Simulation summary

Task: estimate the r2SCAN result for the 119Sn Mössbauer parameters of MnCo4Sn6 (Cm).
Answer: average Mössbauer isomer shift (IS) referenced to CaSnO3 or SnO2 1.92 mm/s

Task: estimate the r2SCAN result for the 119Sn Mössbauer parameters of Ca3Zn4Sn4 (Immm).
Answer: average Mössbauer isomer shift (IS) referenced to CaSnO3 or SnO2 1.85 mm/s

Q: What does r2SCAN give for the 119Sn Mössbauer spectrum of CaRh3Sn6 (Cmcm)?
A: The average Mössbauer isomer shift (IS) referenced to CaSnO3 or SnO2 is 2.03 mm/s.

Q: What does r2SCAN give for the 119Sn Mössbauer parameters of Ag2Sn3Se6 (C2/m)?
A: The average Mössbauer isomer shift (IS) referenced to CaSnO3 or SnO2 is 2.42 mm/s.

Q: What does r2SCAN give for the 119Sn Mössbauer parameters of BaCo2Sn8 (Cccm)?
A: The average Mössbauer isomer shift (IS) referenced to CaSnO3 or SnO2 is 2.28 mm/s.

Task: estimate the r2SCAN+rVV10 result for the 119Sn Mössbauer parameters of BaSn3Sb4 (Pnma).
Answer: average Mössbauer isomer shift (IS) referenced to CaSnO3 or SnO2 2.54 mm/s

Q: What does r2SCAN give for the 119Sn Mössbauer spectrum of Sr2ZnSn3 (P63/mmc)?
A: The average Mössbauer isomer shift (IS) referenced to CaSnO3 or SnO2 is 2.00 mm/s.

Q: What does r2SCAN give for the 119Sn Mössbauer spectrum of La3Ir2Sn4 (C2/m)?
A: The average Mössbauer isomer shift (IS) referenced to CaSnO3 or SnO2 is 1.88 mm/s.